Calculated properties

| crystal | symmetry | system | method | remark | hole effective mass m_h* harmonically averaged over directions [m_e] |
|---|---|---|---|---|---|
| NiWO4 | P2/c | - | DFT-PBEsol | doubtful | 1.593 |
| Ba2O8Si3 | P2_1, No. 4 | +0.75% equibiaxial strain in (001) | r²SCAN+D3(BJ)-ATM | doubtful | 5.154 |
| wolframite InO4Ta | - | - | LAK | doubtful | 2.086 |
| CO2-III | Cmce, No. 64 | at 4 GPa | rVV10 | - | 2.188 |